When HfGeO4 (I4_1/a, no. 88) is calculated with SevenNet-l3i5 (machine-learned potential), the lowest optical phonon at the zone centre (negative if imaginary) is 130.5 cm⁻¹.